Calculated properties

Within r2SCAN+rVV10, the reaction [C4H9S]* + HfCl4 → Cl* + [C4H9S]HfCl3 at a full inhibitor layer of butanethiol (bound by BuSH + NH2* → C4H9S* + NH3; 3.8 per nm²) on aminated m-HfO₂(001) (3.8 μ-NH₂ and 3.8 μ-OH per nm²) (1.06 nm² cell) (remark: not checked against measurements; the slab has a lower form) is found to have an overall energy change of reaction from isolated reactants to isolated products of 0.75 eV.
Tricarbonyl(trimethylenemethane)ruthenium adsorbed on a full inhibitor layer of 1,3-dimethylimidazol-2-ylidene (bound by IMe → C5H7N2* + ½ H2; 3.4 per nm²), less one molecule per cell, on clean (100) surface of TiN (1.78 nm² cell) was studied in r2SCAN+rVV10, where its nearest-neighbour distance from the molecule's O to surface Ti equals 2.56 Å, its height of the precursor Ru atom above the topmost heavy atom of the undisturbed layer equals 0.1 Å and its net Bader charge on the adsorbed molecule equals -0.34 e.
Within transition-state theory on HSE06-D3(BJ)//r2SCAN+rVV10, the reaction [C8H17O3P]H* + Ru(EtCp)2 → [C8H17O3P]Ru(EtCp)* + EtCpH (Ru(EtCp)2 = bis(ethylcyclopentadienyl)ruthenium) at a full inhibitor layer of octylphosphonic acid (bound by OctPO3H2 + OH* → PC8H18O3* + H2O; 4.1 per nm²) on amorphous SiO₂ film surface with an areal OH density of 4.1/nm² (1.45 nm² cell, gas at 10 Pa) (remark: not checked against measurements; from a constrained structure, not a true saddle; one patch of a glass that a learned potential made; the final products' energy is unknown; the slab has a lower form; with estimated vibrations) is found to have a log₁₀ of the net reaction rate per surface site (s⁻¹) at 150 °C, side reactions ignored of -68.1, a log₁₀ of the net reaction rate per surface site (s⁻¹) at 250 °C, side reactions ignored of -55.7 and a log₁₀ of the net reaction rate per surface site (s⁻¹) at 350 °C, side reactions ignored of -47.3.